DFT results

| crystal | space group | system | method | remark | formation energy [eV] |
|---|---|---|---|---|---|
| O<sub>4</sub>Sc<sub>2</sub>Zn | #160 | neutral scandium vacancy (6-fold site), supercell size: 28 atoms, reference: pure elements | DFT-LDA | doubtful: it includes the strain energy of another functional's geometry | 14.0 |